r²SCAN+rVV10 predicts that triclinic Au4S [P-1, No. 2] has an E_f of 0.01 eV/atom.
r²SCAN+rVV10 gives GeWTe3 [P-1] an E_f of -0.08 eV/atom.
r²SCAN+U gives monoclinic Ti3HfO5 [C2, No. 5] an E_f of -2.78 eV/atom.
r2SCAN gives CdZnGe2As4 [I-4] an E_f of -0.18 eV/atom.
r²SCAN+rVV10 predicts that monoclinic SbBSeS3 [P21/c, No. 14] has an E_f of -0.32 eV/atom.
r2SCAN predicts that monoclinic ordered Mg0.25Zn0.75S [C2, No. 5] has an E_f of -0.98 eV/atom.
r2SCAN predicts that Sc8O11 [P212121] (no spin) has an E_f of -3.69 eV/atom.
r2SCAN gives orthorhombic Cr8B [Pmmm, No. 47] an E_f of -0.06 eV/atom.
r2SCAN gives orthorhombic CoMnGe2 [Pmmm, No. 47] an E_f of -0.08 eV/atom.
HSE06 predicts that rhombohedral Cs2Fe2HfO11P2 [R3, No. 146] has an E_f of -2.35 eV/atom.
r²SCAN+rVV10 predicts that triclinic PtO5S [P-1, No. 2] has an E_f of -0.93 eV/atom.
r²SCAN+rVV10 predicts that InSiS [R-3m] has an E_f of -0.44 eV/atom.
r²SCAN+rVV10 gives triclinic LiAl(CO3)2·10H2O [P-1, No. 2] an E_f of -1.32 eV/atom.
r2SCAN predicts that Cu2Fe3S3 [I-4m2] has an E_f of -0.07 eV/atom.
r²SCAN+rVV10 predicts that cubic Y2CaTe4 [Fd-3m, No. 227] has an E_f of -1.66 eV/atom.
r2SCAN predicts that YScAl2O6 [Pmc21] has an E_f of -3.58 eV/atom.